First-principles data

crystal	symmetry	functional	isochoric specific heat capacity (298 K) [J/g·K]
Sr3Ge2P4	P21/c	r2SCAN+rVV10	0.389
monoclinic VAlO₃	P2₁/m	r2SCAN+U	0.670
Co2SiO4	Pnma	r2SCAN+U	0.592
Ca2Ru3O8	C2/m	DFT-r2SCAN	0.485
monoclinic TiBaF₅	C2/c	r2SCAN+U	0.543
monoclinic Ni₂Te₃O₈	C2/c	r2SCAN+U	0.401
triclinic NiAg₂GeS₄	P1	DFT-r2SCAN	0.383
monoclinic V₃CsO₈	P2₁/m	DFT-r2SCAN	0.528
trigonal VMgSrF₆	P3̄1c	r2SCAN+U	0.688
monoclinic MnMgAg₂O₄	P2/m	r2SCAN+U	0.427
cubic Mg₂Si	Fm3̄m	DFT-r2SCAN	0.875
tetragonal AlInMgS₄	I4̄	DFT-r2SCAN	0.517